First-principles data

Formula & Symmetry & System & Method & Remark & Formation energy [eV] \\
\hline
Ag$_{7}$MgBa$_{2}$ & #115 & neutral Mg antisite on the Ba site, 30-atom supercell, referenced to the pure elements & HSE06 & doubtful: it includes the strain energy of another functional's geometry & 1.5 \\
Ga3Al2N2P3 & I-4m2 & neutral Ga-on-Al antisite, 50-atom cell, from the pure elements & PET-OMat-S (machine-learned potential) & - & 1.0 \\
PtLa$_{6}$Se$_{3}$S$_{2}$ & #2 & neutral La vacancy (next to 2 Pt, 1 S and 3 Se), 36-atom supercell, referenced to the pure elements & HSE06 & doubtful: it includes the strain energy of another functional's geometry & 3.2 \\
NaRb$_{2}$AsF$_{6}$ & #225 & neutral Na vacancy, 40-atom supercell, referenced to the pure elements & MACE-MPA-0+D3(BJ) (machine-learned potential) & - & 3.8 \\
Sr$_{4}$Ba$_{5}$ & #139 & neutral Sr vacancy, 27-atom simulation cell, Ba-rich chemical potentials & HSE06 & doubtful: it includes the strain energy of another functional's geometry & 0.8 \\
NbZrCAs & #164 & neutral As antisite on the C site (next to 6 Zr), 32-atom supercell, referenced to the pure elements & MACE-MPA-0 (machine-learned potential) & - & 1.4 \\
Y2ScCu3 & P4/mmm & neutral Sc vacancy, 24-atom cell, from the pure elements & LDA & doubtful: it includes the strain energy of another functional's geometry & 2.8 \\
ordered Hg$_{0.5}$Zn$_{0.5}$Te & #33 & neutral Te vacancy (site 1 of 2), 32-atom supercell, referenced to the pure elements & HSE06 & doubtful: it includes the strain energy of another functional's geometry & 1.9 \\
GaAlPSb & P3m1 & neutral Al-on-Ga antisite (site 3 of 3), 48-atom cell, from the pure elements & HSE06 & doubtful: it includes the strain energy of another functional's geometry & -0.1 \\
TiHf$_{6}$C$_{7}$ & #166 & neutral C vacancy (site 1 of 4), 42-atom supercell, referenced to the pure elements & PBEsol & doubtful: it relaxed to a cell whose proportions differ from the given one's by over 8% & 0.8 \\
NiAs-type MgSe & P63/mmc & neutral Se vacancy, 36-atom cell, Se-rich & LAK & doubtful: it includes the strain energy of another functional's geometry & 4.4 \\
ZnTi$_{4}$ & #139 & neutral Ti antisite on the Zn site, 25-atom simulation cell, Ti-rich chemical potentials & PBEsol & - & 0.6 \\
W$_{13}$Ta$_{3}$ & #38 & neutral Ta vacancy (next to 1 Ta and 7 W), 32-atom simulation cell, Ta-rich chemical potentials & r2SCAN & - & 4.9 \\
NiCo$_{3}$Si$_{2}$ & #31 & neutral Co antisite on the Si site (next to 7 Co and 3 Ni), 24-atom supercell, referenced to the pure elements & HSE06 & doubtful: it includes the strain energy of another functional's geometry & 1.0 \\
Rh$_{7}$Nb & #225 & neutral Nb antisite on the Rh site (next to 12 Rh), 32-atom simulation cell, Nb-rich chemical potentials & r2SCAN & - & -2.3 \\
Al$_{6}$Zn$_{2}$Rh & #157 & neutral Zn antisite on the Al site (13-fold site), 27-atom supercell, referenced to the pure elements & PBEsol & - & 0.2 \\
Pd$_{3}$PtTe$_{8}$ & #12 & neutral Pd interstitial, 36-atom supercell, referenced to the pure elements & HSE06 & doubtful: it includes the strain energy of another functional's geometry & -0.4 \\
Ni$_{2}$PtFe$_{2}$Mn & #99 & neutral Fe antisite on the Mn site, 54-atom supercell, referenced to the pure elements & PBEsol & not the ground state & -0.1 \\
Sc$_{6}$As$_{5}$Se & #12 & neutral Sc interstitial, 36-atom supercell, referenced to the pure elements & HSE06 & doubtful: it includes the strain energy of another functional's geometry & 4.7 \\
Au$_{3}$Mg$_{4}$Ge & #123 & neutral Ge antisite on the Mg site (next to 8 Au and 6 Mg), 32-atom supercell, referenced to the pure elements & PBEsol & - & 1.4 \\
ZnCdMg$_{4}$Se$_{6}$ & #10 & neutral Se vacancy (site 4 of 4), 24-atom supercell, referenced to the pure elements & optB86b-vdW & doubtful: it includes the strain energy of another functional's geometry & 3.7 \\
ordered In$_{0.125}$Ga$_{0.625}$Al$_{0.25}$N & #111 & neutral Al vacancy (site 2 of 2), 32-atom supercell, referenced to the pure elements & PBEsol & - & 9.2 \\
Li2TeCl6 & P-31m & neutral Li vacancy, 27-atom cell, from the pure elements & PET-OMat-S+D3(BJ) (machine-learned potential) & - & 4.0 \\
RuV$_{2}$Ta & #216 & neutral Ta vacancy, 32-atom supercell, referenced to the pure elements & PBEsol & - & 3.7 \\
NiCrP & #189 & neutral Ni antisite on the Cr site, 27-atom supercell, referenced to the pure elements & PBEsol & - & -0.1 \\
Ga$_{7}$P$_{2}$As$_{3}$Sb$_{2}$ & #1 & neutral Sb vacancy (site 1 of 2), 28-atom supercell, referenced to the pure elements & LDA & doubtful: it includes the strain energy of another functional's geometry & 2.9 \\
BiLa$_{14}$Mg & #123 & neutral Mg antisite on the La site (site 5 of 5), 32-atom supercell, referenced to the pure elements & r2SCAN & doubtful: the cells may differ in a second way, such as a distortion that only some of them made, so their differences needn't come from the stated change & 0.0 \\
AuNi$_5$Te$_8$ & I$\bar{4}$m2, No. 119 & neutral Te-site vacancy (V$_{\mathrm{Te}}$) (next to 1 Au and 3 Ni), 28-atom cell, from the pure elements & r2SCAN & - & 1.2 \\
Al$_{3}$FeZr$_{2}$ & #166 & neutral Al antisite on the Zr site, 24-atom supercell, referenced to the pure elements & HSE06 & doubtful: it includes the strain energy of another functional's geometry & 0.7 \\
VMoS$_{3}$Se & #25 & neutral interstitial Cu atom, 24-atom supercell, referenced to the pure elements & MACE-MPA-0 (machine-learned potential) & doubtful: it includes the strain energy of another functional's geometry & 0.5 \\
ordered Cd$_{0.25}$Hg$_{0.75}$Se$_{0.25}$Te$_{0.75}$ & #38 & neutral Se vacancy, 32-atom supercell, referenced to the pure elements & r2SCAN & - & 2.2 \\
GaAuAg$_{2}$F$_{6}$ & #12 & neutral interstitial O atom, 30-atom supercell, referenced to the pure elements & SOGGA & doubtful: it includes the strain energy of another functional's geometry & 1.5 \\